We ran r²SCAN on K5AlW6O22 in C2 and found that its Bader volume averaged over K sites is 20.4 Å3, its Bader volume averaged over Al sites is 3.6 Å3, its Bader volume averaged over W sites is 9.7 Å3 and its Bader volume averaged over O sites is 16.3 Å3. When rhombohedral Y8CO4N3 in R-3m, no. 166 is calculated with r²SCAN, the Bader volume averaged over Y sites is 13.6 Å3, the Bader volume averaged over C sites is 17.9 Å3, the Bader volume averaged over O sites is 14.3 Å3 and the Bader volume averaged over N sites is 15.8 Å3. We ran r²SCAN on rhombohedral Mn2ScZrS6 in R3, no. 146 and found that its Bader volume averaged over Mn sites is 10.8 Å3, its Bader volume averaged over Sc sites is 10.2 Å3, its Bader volume averaged over Zr sites is 12.6 Å3 and its Bader volume averaged over S sites is 26.2 Å3. We ran r²SCAN on YPt4Zn in F-43m and found that its Bader volume averaged over Y sites is 14.1 Å3, its Bader volume averaged over Pt sites is 19.2 Å3 and its Bader volume averaged over Zn sites is 14.8 Å3. We ran r²SCAN on cubic Na2CdPb in F-43m, no. 216 and found that its Bader volume averaged over Na sites is 10.4 Å3, its Bader volume averaged over Cd sites is 33.5 Å3 and its Bader volume averaged over Pb sites is 45.8 Å3. When tetragonal Na4CP2O7·2H2O in P-4, no. 81 is calculated with r2SCAN+rVV10, the Bader volume averaged over Na sites is 8.5 Å3, the Bader volume averaged over H sites is 1.9 Å3, the Bader volume averaged over C sites is 10.0 Å3, the Bader volume averaged over P sites is 3.5 Å3 and the Bader volume averaged over O sites is 18.0 Å3. When orthorhombic KRhPu2S4 in Cmcm, no. 63 is calculated with r²SCAN, the Bader volume averaged over K sites is 20.3 Å3, the Bader volume averaged over Rh sites is 19.0 Å3, the Bader volume averaged over Pu sites is 19.9 Å3 and the Bader volume averaged over S sites is 27.2 Å3. When tetragonal TmRu4B4 in I41/acd, no. 142 is calculated with r²SCAN, the Bader volume averaged over Tm sites is 13.3 Å3, the Bader volume averaged over Ru sites is 14.6 Å3 and the Bader volume averaged over B sites is 7.8 Å3. We ran r²SCAN on monoclinic Ag3Mg2(PO4)3 in C2/c, no. 15 and found that its Bader volume averaged over Ag sites is 16.4 Å3, its Bader volume averaged over Mg sites is 4.6 Å3, its Bader volume averaged over P sites is 2.8 Å3 and its Bader volume averaged over O sites is 13.4 Å3. We ran r²SCAN on tetragonal Pt12In3Bi in P4/mmm, no. 123 and found that its Bader volume averaged over Pt sites is 17.4 Å3, its Bader volume averaged over In sites is 12.8 Å3 and its Bader volume averaged over Bi sites is 16.4 Å3. We ran r²SCAN on tetragonal Y2Pt4In3Sn in P-4m2, no. 115 and found that its Bader volume averaged over Y sites is 16.9 Å3, its Bader volume averaged over Pt sites is 25.8 Å3, its Bader volume averaged over In sites is 18.9 Å3 and its Bader volume averaged over Sn sites is 20.4 Å3. We ran r²SCAN on trigonal InRu2O6 in P-3m1, no. 164 and found that its Bader volume averaged over In sites is 11.9 Å3, its Bader volume averaged over Ru sites is 10.1 Å3 and its Bader volume averaged over O sites is 12.7 Å3. When tetragonal CoCu3Be4 in P4/mmm, no. 123 is calculated with r²SCAN, the Bader volume averaged over Co sites is 17.1 Å3, the Bader volume averaged over Cu sites is 15.8 Å3 and the Bader volume averaged over Be sites is 2.4 Å3. When monoclinic PdRh3Te8 in C2/m, no. 12 is calculated with r2SCAN+rVV10, the Bader volume averaged over Pd sites is 18.2 Å3, the Bader volume averaged over Rh sites is 17.8 Å3 and the Bader volume averaged over Te sites is 27.3 Å3. When hexagonal YPdBi in P63mc, no. 186 is calculated with r²SCAN, the Bader volume averaged over Y sites is 16.6 Å3, the Bader volume averaged over Pd sites is 23.9 Å3 and the Bader volume averaged over Bi sites is 31.4 Å3. We ran r²SCAN on LaAgAs in P63/mmc and found that its Bader volume averaged over La sites is 23.5 Å3, its Bader volume averaged over Ag sites is 22.0 Å3 and its Bader volume averaged over As sites is 26.3 Å3. We ran r2SCAN+rVV10 on C18H16BrNO4 in P21 and found that its Bader volume averaged over C sites is 9.7 Å3, its Bader volume averaged over H sites is 6.2 Å3, its Bader volume averaged over O sites is 16.8 Å3, its Bader volume averaged over N sites is 11.1 Å3 and its Bader volume averaged over Br sites is 34.6 Å3. When HgInBr in P4/nmm is calculated with r2SCAN+rVV10, the Bader volume averaged over Hg sites is 31.3 Å3, the Bader volume averaged over In sites is 27.6 Å3 and the Bader volume averaged over Br sites is 32.7 Å3. We ran r²SCAN on tetragonal HfZrC2 in P4/mmm, no. 123 and found that its Bader volume averaged over Hf sites is 11.3 Å3, its Bader volume averaged over Zr sites is 11.3 Å3 and its Bader volume averaged over C sites is 14.3 Å3. We ran r²SCAN on tetragonal Ti5RhPd4 in P4/mmm, no. 123 and found that its Bader volume averaged over Ti sites is 10.6 Å3, its Bader volume averaged over Rh sites is 19.5 Å3 and its Bader volume averaged over Pd sites is 20.2 Å3. We ran r²SCAN on monoclinic Ti(CO3)2 in P21/c, no. 14 and found that its Bader volume averaged over Ti sites is 6.8 Å3, its Bader volume averaged over C sites is 3.0 Å3 and its Bader volume averaged over O sites is 15.1 Å3. When orthorhombic SrPdCd2 in Cmcm, no. 63 is calculated with r²SCAN, the Bader volume averaged over Sr sites is 19.9 Å3, the Bader volume averaged over Pd sites is 24.5 Å3 and the Bader volume averaged over Cd sites is 26.0 Å3. We ran r²SCAN on tetragonal Sr2ScPt4Zn3 in P-4m2, no. 115 and found that its Bader volume averaged over Sr sites is 18.1 Å3, its Bader volume averaged over Sc sites is 11.6 Å3, its Bader volume averaged over Pt sites is 27.2 Å3 and its Bader volume averaged over Zn sites is 15.0 Å3. When BaPdSeO6 in P312 is calculated with r²SCAN, the Bader volume averaged over Ba sites is 25.8 Å3, the Bader volume averaged over Pd sites is 11.3 Å3, the Bader volume averaged over Se sites is 6.4 Å3 and the Bader volume averaged over O sites is 14.0 Å3.